Simulation summary

formula  space group  case  theory  surface energy [J/m2]
CuBe2GaTe4  I-4  (103) surface  r2SCAN  0.50
AlICl2  C2/m  (100) surface  r2SCAN+rVV10  0.12
LaRh6Si4  P-6m2  (10-10) surface  r2SCAN  2.07
TiCu3Zn  Cmcm  (151) surface  r2SCAN  1.84
MgGa2O4 (magnesium gallate)  P4122  (210) surface  r2SCAN  1.65
HfCu4Cd  F-43m  (100) surface  r2SCAN  1.96
Al2Te3 (aluminum telluride)  Cc  (10-1) surface  r2SCAN+rVV10  0.50
LaNi2In2  P4/nmm  (103) surface, no spin  r2SCAN  1.11